Simulation summary

formula  symmetry  theory  result
monoclinic Li2N3Cl  C2/m, No. 12  r²SCAN  high-frequency dielectric constant ε∞ 2.71; lowest optic-mode frequency ω_opt,min 39 1/cm; frequency of the highest optical mode at the Γ point (LO–TO splitting included) 2262 1/cm; Li vibrational wavenumber (in phase with its own images) 279 1/cm
rhombohedral Sn2Ca  R-3m, No. 166  r²SCAN  E_f -0.53 eV per atom